With r2SCAN+rVV10, we obtain for atomic O adsorbed on bare bixbyite Y2O3(111) (θ = 0.52 nm⁻²) a shortest bond from adsorbate O to surface Y of 2.33 Å and a shortest bond from adsorbate O to surface O of 1.50 Å.